Computed values

According to HSE06, Sb on a lattice site next to Te on a lattice site in diamond cubic silicon (charge 0, spin 1/2, about C3v symmetry, nucleus: Sb with 3 Si at 2.54 Å and 1 Te at 3.25 Å, part of the defect, 4.05 Å from the atom with the most spin) (remark: the cell is far too small for this state) has a quadrupole coupling eQVzz/h of ¹²¹Sb of 218 MHz, a field-gradient asymmetry η of 0.00, a net spin on the atom (in its Voronoi cell) of 0.009 electrons, a net p spin on the atom (in its PAW sphere) of 0.001 electrons and a net d spin on the atom (in its PAW sphere) of 0.001 electrons.